DFT results

We ran MS1 on ZrSn5N8 (R-3m) and found that its E_f is 0.0 eV atom⁻¹.
When Ti2Mo2N3 (I4/mmm) is calculated with DFT-LDA, the E_f is -1.5 eV atom⁻¹.
When BaB₂SiS₆ (P1, No. 1) is calculated with r²SCAN, the E_f is -1.1 eV atom⁻¹.
We ran RPA@r2SCAN on Pb₂NiF₆ (P3̄, No. 147) (remark: doubtful: it includes the strain energy of another functional's geometry) and found that its E_f is -2.3 eV atom⁻¹.
When KBa₂SbO (P4/mmm, No. 123) is calculated with GGA-PBEsol, the E_f is -1.5 eV atom⁻¹.
We ran PET-MAD-S 1.6 (machine-learned potential) on Ti₃TaAl₂N₂ (P3m1, No. 156) and found that its E_f is -1.2 eV atom⁻¹.
When ordered Zn₀.₂₅Hg₀.₇₅Te (R3m, No. 160) is calculated with PET-OMAD-S (machine-learned potential), the E_f is -0.2 eV atom⁻¹.
We ran r²SCAN on Zr₂TiSiO₈ (Imm2, No. 44) and found that its E_f is -3.3 eV atom⁻¹.